K3GaF6 [Fm-3m] by AFQMC on cohesion (with the RPA's size correction) => AFQMC cohesive energy 4.10 eV/atom, fraction of the cohesive energy due to electron correlation 28.3 %
rock salt barium monotelluride by AFQMC on cohesion (with the RPA's size correction) => AFQMC cohesive energy 4.233 eV/atom, fraction of the cohesive energy due to electron correlation 29 % [lab value: cohesive energy 707 kJ/mol (heats of formation)]
lead aluminate (PbAl$_2$O$_4$) [Ama2] by AFQMC on cohesion (with the RPA's size correction) => AFQMC cohesive energy 5.80 eV/atom, fraction of the cohesive energy due to electron correlation 33 %
BaZrN$_2$ [P4/nmm] by AFQMC on cohesion (with the RPA's size correction) => AFQMC cohesive energy 5.868 eV/atom, fraction of the cohesive energy due to electron correlation 43 %